fergusonite YNbO4 in C2/c, In substituting for Nb, 1 in 4; GGA-PBEsol; net magnetic moment of the simulation cell (spin only) 2 μ_B; largest local spin magnetic moment μ_spin 0.460 μ_B
SiO2 in R-3, gallium substitutional on silicon (Ga_Si), x_Ga = 8.33%; r²SCAN; net magnetic moment of the simulation cell (spin only) 1 μ_B; largest local spin magnetic moment μ_spin 0.313 μ_B
Sr4Te3 in R-3m, neutral vacant strontium site (Va_Sr) (6-fold site), 28-atom supercell; r²SCAN (remark: doubtful: the moment doesn't fit the electron count, so bands are partly filled on this k-mesh); net magnetic moment of the simulation cell (spin only) 1.778 μ_B; largest local spin magnetic moment μ_spin 0.070 μ_B
orpiment (As2S3), cadmium substitutional on arsenic (Cd_As) (site 2 of 2), site fraction 1/16; r2SCAN+D3(BJ); net magnetic moment of the simulation cell (spin only) 1 μ_B; largest local spin magnetic moment μ_spin 0.270 μ_B
wolframite NbInO4, cadmium substitutional on indium (Cd_In), site fraction 1/4; LDA; net magnetic moment of the simulation cell (spin only) 0.989 μ_B; largest local spin magnetic moment μ_spin 0.115 μ_B
Sn3Ge2SiN8 in R3m, neutral vacant nitrogen site (Va_N) (site 3 of 4), 56-atom supercell; HISS (remark: doubtful); net magnetic moment of the simulation cell (spin only) 1 μ_B
BaH2Sn2O4 in P2_1/m, lanthanum substitutional on barium (La_Ba), site fraction 1/4; GAM (remark: doubtful: the moment doesn't fit the electron count, so bands are partly filled on this k-mesh); net magnetic moment of the simulation cell (spin only) 0.696 μ_B; largest local spin magnetic moment μ_spin 0.127 μ_B
Al2SiO5 in Pnnm, Li substituting for Si, 1 in 4; r²SCAN; net magnetic moment of the simulation cell (spin only) 3 μ_B; largest local spin magnetic moment μ_spin 0.620 μ_B
ZrCa6Se8 in Fm-3m, neutral native calcium interstitial (Ca_i), 30-atom supercell; PBEsol+SOC (remark: doubtful: the moment doesn't fit the electron count, so bands are partly filled on this k-mesh); net magnetic moment of the simulation cell (spin only) 0.691 μ_B; largest local spin magnetic moment μ_spin 0.318 μ_B; largest absolute orbital contribution to an atom's magnetic moment 0.011 μ_B
RhKO2 in R-3m, platinum substitutional on rhodium (Pt_Rh), site fraction 1/7; r²SCAN; net magnetic moment of the simulation cell (spin only) 0.999 μ_B; largest local spin magnetic moment μ_spin 0.567 μ_B
stannite-type ZnCu2SiTe4, iron substitutional on silicon (Fe_Si), site fraction 1/4; r2SCAN+rVV10; net magnetic moment of the simulation cell (spin only) 4 μ_B; largest local spin magnetic moment μ_spin 3.491 μ_B
Na2KSbCl6 in R3, neutral vacant chlorine site (Va_Cl) (4-fold site), 30-atom supercell; LDA; net magnetic moment of the simulation cell (spin only) 1 μ_B; largest local spin magnetic moment μ_spin 0.703 μ_B
titanite-type CaGe2O5 in C2/c, phosphorus substitutional on oxygen (P_O) (site 1 of 3), site fraction 1/20; r²SCAN; net magnetic moment of the simulation cell (spin only) 1 μ_B; largest local spin magnetic moment μ_spin 0.462 μ_B
Al6GaAs6Sb in Cm, neutral antisite aluminum on the arsenic sublattice (Al_As) (site 2 of 6), 42-atom supercell; vdW-DF2 (remark: doubtful: the moment doesn't fit the electron count, so bands are partly filled on this k-mesh); net magnetic moment of the simulation cell (spin only) 1.178 μ_B; largest local spin magnetic moment μ_spin 0.084 μ_B
CrZnScO4 in Imma, neutral antisite scandium on the zinc sublattice (Sc_Zn), 28-atom supercell; TM (remark: doubtful: the moment doesn't fit the electron count, so bands are partly filled on this k-mesh); net magnetic moment of the simulation cell (spin only) 5.828 μ_B; largest local spin magnetic moment μ_spin 2.808 μ_B
Ga2PdRu in Fm-3m, cobalt substitutional on ruthenium (Co_Ru), site fraction 1/8; r2SCAN+rVV10 (remark: doubtful); net magnetic moment of the simulation cell (spin only) 1.304 μ_B
Ga6N3P2As in C222, mercury substitutional on gallium (Hg_Ga) (site 2 of 2), x_Hg = 8.33%; r2SCAN+D4; net magnetic moment of the simulation cell (spin only) 0.977 μ_B; largest local spin magnetic moment μ_spin 0.163 μ_B
AuLaS2 in R-3m, platinum substitutional on gold (Pt_Au), site fraction 1/7; GGA-PBEsol; net magnetic moment of the simulation cell (spin only) 0.999 μ_B; largest local spin magnetic moment μ_spin 0.470 μ_B
LaVO4 in P21/c, Ru substituting for V, 1 in 4; r2SCAN+rVV10; net magnetic moment of the simulation cell (spin only) 1 μ_B; largest local spin magnetic moment μ_spin 0.649 μ_B
LiSrHTa2O7 in Ama2, ruthenium substitutional on tantalum (Ru_Ta) (6-fold site), x_Ru = 25%; r²SCAN (remark: doubtful: the moment doesn't fit the electron count, so bands are partly filled on this k-mesh); net magnetic moment of the simulation cell (spin only) 2.875 μ_B; largest local spin magnetic moment μ_spin 1.628 μ_B
double perovskite ZnUBa2O6, neutral vacant oxygen site (Va_O), 40-atom supercell; r²SCAN (remark: doubtful: the cell isn't fully relaxed); net magnetic moment of the simulation cell (spin only) 2 μ_B; largest local spin magnetic moment μ_spin 0.846 μ_B
Ag2InBSe4 in I-4, Bi substituting for Se, 1 in 16; GGA-PBEsol; net magnetic moment of the simulation cell (spin only) 1 μ_B
Al4ZnO7 in C2/c, neutral vacant aluminum site (Va_Al) (site 2 of 2), 48-atom supercell; TPSS (remark: doubtful); net magnetic moment of the simulation cell (spin only) 1 μ_B; largest local spin magnetic moment μ_spin 0.630 μ_B
Ta2O5 in Pmmn, rhodium substitutional on tantalum (Rh_Ta), x_Rh = 12.5%; GGA-PBEsol (remark: doubtful: the moment doesn't fit the electron count, so bands are partly filled on this k-mesh); net magnetic moment of the simulation cell (spin only) 1.877 μ_B; largest local spin magnetic moment μ_spin 0.684 μ_B
KCuH2 in C2/m, neutral H vacancy (site 1 of 2), 32-atom cell; r2SCAN+D3(BJ)-ATM; net magnetic moment of the simulation cell (spin only) 1 μ_B; largest local spin magnetic moment μ_spin 0.028 μ_B
Mo3S5Te, iodine substitutional on sulfur (I_S) (site 3 of 5) in a sheet, site fraction 1/15; r2SCAN+D3(BJ); net magnetic moment of the simulation cell (spin only) 1 μ_B; largest local spin magnetic moment μ_spin 0.404 μ_B
Tl2SeBr6 in I4/m, neutral antisite selenium on the bromine sublattice (Se_Br) (site 1 of 2), 36-atom supercell; GGA-PBEsol; net magnetic moment of the simulation cell (spin only) 1 μ_B; largest local spin magnetic moment μ_spin 0.390 μ_B
Sr3Li4Ge2N6 in C2/m, carbon substitutional on nitrogen (C_N) (5-fold site), site fraction 1/18; r2SCAN+D3(BJ)-ATM; net magnetic moment of the simulation cell (spin only) 1 μ_B; largest local spin magnetic moment μ_spin 0.460 μ_B
Zn2HgS2Te in P3m1, neutral antisite sulfur on the mercury sublattice (S_Hg), 24-atom supercell; AM05 (remark: doubtful: the moment doesn't fit the electron count, so bands are partly filled on this k-mesh); net magnetic moment of the simulation cell (spin only) 0.665 μ_B; largest local spin magnetic moment μ_spin 0.180 μ_B
TiMnO4 in I-4m2, Fe substituting for Mn, 1 in 5; GGA-PBEsol; net magnetic moment of the simulation cell (spin only) 16 μ_B; largest local spin magnetic moment μ_spin 2.836 μ_B
α-SnS in Pnma, Ir substituting for Sn, 1 in 16; r²SCAN; net magnetic moment of the simulation cell (spin only) 1 μ_B; largest local spin magnetic moment μ_spin 0.463 μ_B
Cu4AgF8 in C2/m, neutral antisite silver on the copper sublattice (Ag_Cu) (site 1 of 2), 26-atom supercell; BEEF-vdW; net magnetic moment of the simulation cell (spin only) 5.996 μ_B; largest local spin magnetic moment μ_spin 0.647 μ_B